First-principles data

InSbTe3, sheet, on the lattice of BiSbTe3; r²SCAN (remark: doubtful); CBM depth below vacuum: 4.59 eV
MoS2Te2W, ultrathin sheet, in-plane strain: +2.4%, biaxial; GGA-PBEsol; CBM depth below vacuum: 4.06 eV